First-principles data

| formula | symmetry | case | method | remark | result | expt. |
|---|---|---|---|---|---|---|
| InScN2 | I4_1/amd | (001) biaxial strain, ε = -0.75% | PBEsol on HSE06 bands with spin–orbit coupling | - | 300 K electron mobility averaged over x, y and z 862.1 cm² V⁻¹ s⁻¹; average in-plane electron mobility at 300 K (strain plane) 672.8 cm² V⁻¹ s⁻¹; cross-plane electron mobility (normal to the strained plane, 300 K) 1241 cm² V⁻¹ s⁻¹ | - |
| InGaSe2 | Cm | - | PBEsol on HSE06 bands with spin–orbit coupling | - | 300 K electron mobility averaged over x, y and z 316.9 cm² V⁻¹ s⁻¹; directionally averaged hole mobility at 300 K 105.4 cm² V⁻¹ s⁻¹ | - |
| AlBN2 | Pmn21 | - | PBEsol on HSE06 bands with spin–orbit coupling | - | 300 K electron mobility averaged over x, y and z 173.6 cm² V⁻¹ s⁻¹; directionally averaged hole mobility at 300 K 54.86 cm² V⁻¹ s⁻¹ | - |
| NbKS2 | P-6m2 | - | PBEsol on HSE06 bands with spin–orbit coupling | - | 300 K electron mobility averaged over x, y and z 51.51 cm² V⁻¹ s⁻¹; electron mobility (⊥ c, 300 K) 69.20 cm² V⁻¹ s⁻¹; c-axis electron mobility μ_n (300 K) 16.10 cm² V⁻¹ s⁻¹; directionally averaged hole mobility at 300 K 217.4 cm² V⁻¹ s⁻¹; hole mobility perpendicular to the c axis at 300 K 229.8 cm² V⁻¹ s⁻¹; hole drift mobility μ_p (∥ c, T = 300 K) 192.7 cm² V⁻¹ s⁻¹ | - |
| AlInB2N4 | Pm | [001] axis strained uniaxially by -0.75% | PBEsol on HSE06 bands with spin–orbit coupling | - | 300 K electron mobility averaged over x, y and z 134.6 cm² V⁻¹ s⁻¹; longitudinal electron mobility (parallel to stress, 300 K) 171.1 cm² V⁻¹ s⁻¹; μ_n (⊥ stress, avg., 300 K) 116.3 cm² V⁻¹ s⁻¹ | - |
| 2H-WSe2 | - | (0001) biaxial strain, ε = +1.5% | PBEsol on HSE06 bands with spin–orbit coupling | doubtful | 300 K electron mobility averaged over x, y and z 260.1 cm² V⁻¹ s⁻¹; average in-plane electron mobility at 300 K (strain plane) 388.4 cm² V⁻¹ s⁻¹ | unstrained WSe2 (P63/mmc): electron mobility = 100 cm²/(V s) |
| HfS2 | R-3m | under 1.5 GPa | PBEsol on HSE06 bands with spin–orbit coupling | - | 300 K electron mobility averaged over x, y and z 63.88 cm² V⁻¹ s⁻¹; electron mobility (⊥ c, 300 K) 72.44 cm² V⁻¹ s⁻¹; c-axis electron mobility μ_n (300 K) 46.77 cm² V⁻¹ s⁻¹ | - |
| TaNaN2 | I-42d | - | PBEsol on HSE06 bands with spin–orbit coupling | - | 300 K electron mobility averaged over x, y and z 78.40 cm² V⁻¹ s⁻¹; electron mobility (⊥ c, 300 K) 84.84 cm² V⁻¹ s⁻¹; c-axis electron mobility μ_n (300 K) 65.53 cm² V⁻¹ s⁻¹ | - |
| AlInPAs | P3m1 | [1-100] axis strained uniaxially by -1.5% | PBEsol on HSE06 bands with spin–orbit coupling | - | 300 K electron mobility averaged over x, y and z 371.6 cm² V⁻¹ s⁻¹; μ_n (⊥ stress, avg., 300 K) 420.9 cm² V⁻¹ s⁻¹; directionally averaged hole mobility at 300 K 239.4 cm² V⁻¹ s⁻¹; hole mobility parallel to the applied stress at 300 K 460.5 cm² V⁻¹ s⁻¹; μ_p (⊥ stress, avg., 300 K) 128.8 cm² V⁻¹ s⁻¹ | - |
| ZnSnS2 | R3m | (0001) biaxial strain, ε = +1.5% | PBEsol on HSE06 bands with spin–orbit coupling | doubtful | 300 K electron mobility averaged over x, y and z 34.28 cm² V⁻¹ s⁻¹; average in-plane electron mobility at 300 K (strain plane) 42.25 cm² V⁻¹ s⁻¹; cross-plane electron mobility (normal to the strained plane, 300 K) 18.36 cm² V⁻¹ s⁻¹; directionally averaged hole mobility at 300 K 33.50 cm² V⁻¹ s⁻¹; hole mobility at 300 K averaged over directions in the strained plane 15.52 cm² V⁻¹ s⁻¹; μ_p normal to the strained plane at 300 K 69.46 cm² V⁻¹ s⁻¹ | - |
| Cd3SSe2 | P3m1 | - | PBEsol on HSE06 bands with spin–orbit coupling | - | 300 K electron mobility averaged over x, y and z 628.1 cm² V⁻¹ s⁻¹; electron mobility (⊥ c, 300 K) 631.7 cm² V⁻¹ s⁻¹; c-axis electron mobility μ_n (300 K) 620.8 cm² V⁻¹ s⁻¹; directionally averaged hole mobility at 300 K 48.75 cm² V⁻¹ s⁻¹; hole mobility perpendicular to the c axis at 300 K 66.10 cm² V⁻¹ s⁻¹; hole drift mobility μ_p (∥ c, T = 300 K) 14.04 cm² V⁻¹ s⁻¹ | - |
| AlAgTe2 | P-4m2 | - | PBEsol on HSE06 bands with spin–orbit coupling | - | 300 K electron mobility averaged over x, y and z 1067 cm² V⁻¹ s⁻¹; electron mobility (⊥ c, 300 K) 1063 cm² V⁻¹ s⁻¹; c-axis electron mobility μ_n (300 K) 1075 cm² V⁻¹ s⁻¹; directionally averaged hole mobility at 300 K 238.0 cm² V⁻¹ s⁻¹; hole mobility perpendicular to the c axis at 300 K 257.0 cm² V⁻¹ s⁻¹; hole drift mobility μ_p (∥ c, T = 300 K) 199.9 cm² V⁻¹ s⁻¹ | - |
| SiSbH | R3m | - | PBEsol on HSE06 bands with spin–orbit coupling | - | 300 K electron mobility averaged over x, y and z 347.9 cm² V⁻¹ s⁻¹; electron mobility (⊥ c, 300 K) 385.2 cm² V⁻¹ s⁻¹; c-axis electron mobility μ_n (300 K) 273.5 cm² V⁻¹ s⁻¹ | - |
| zinc-blende CdS | F-43m | [110] axis strained uniaxially by -1% | PBEsol on HSE06 bands with spin–orbit coupling | - | 300 K electron mobility averaged over x, y and z 414.2 cm² V⁻¹ s⁻¹; longitudinal electron mobility (parallel to stress, 300 K) 406.5 cm² V⁻¹ s⁻¹; μ_n (⊥ stress, avg., 300 K) 418.1 cm² V⁻¹ s⁻¹; directionally averaged hole mobility at 300 K 34.31 cm² V⁻¹ s⁻¹; hole mobility parallel to the applied stress at 300 K 52.20 cm² V⁻¹ s⁻¹; μ_p (⊥ stress, avg., 300 K) 25.37 cm² V⁻¹ s⁻¹ | unstrained CdS (sphalerite, F-43m): electron mobility = 20 cm²/(V s); unstrained CdS (wurtzite, P63mc): hole mobility = 48 cm²/(V s) |
| ZrGeO4 | Cmmm | - | PBEsol on HSE06 bands with spin–orbit coupling | - | 300 K electron mobility averaged over x, y and z 198.1 cm² V⁻¹ s⁻¹; average in-plane electron mobility at 300 K (strain plane) 236.1 cm² V⁻¹ s⁻¹; cross-plane electron mobility (normal to the strained plane, 300 K) 122.2 cm² V⁻¹ s⁻¹ | - |
| AlInN2 | Pmc2_1 | (010) biaxial strain, ε = -0.8% | PBEsol on HSE06 bands with spin–orbit coupling | - | 300 K electron mobility averaged over x, y and z 705.4 cm² V⁻¹ s⁻¹; average in-plane electron mobility at 300 K (strain plane) 664.7 cm² V⁻¹ s⁻¹; cross-plane electron mobility (normal to the strained plane, 300 K) 786.9 cm² V⁻¹ s⁻¹; directionally averaged hole mobility at 300 K 41.88 cm² V⁻¹ s⁻¹; hole mobility at 300 K averaged over directions in the strained plane 56.60 cm² V⁻¹ s⁻¹; μ_p normal to the strained plane at 300 K 12.43 cm² V⁻¹ s⁻¹ | - |